At the vdW-DF level, AgFePd3 (Cmcm) shows a net spin moment of 0.79 μB per atom.
According to DFT (LDA), S3SeSn2Te2V (Cm) (lattice fixed to that of TaSn2S3Te2Se) has a net spin moment of 0.08 μB per atom.
According to DFT-r2SCAN, CrMn2Pd (Fm-3m) (lattice fixed to that of CrMn2Ni) (remark: doubtful) has a net spin moment of 1.27 μB per atom.
According to DFT-PBEsol, FeRh4SnZn2 (P4/mmm) has a net spin moment of 0.55 μB per atom.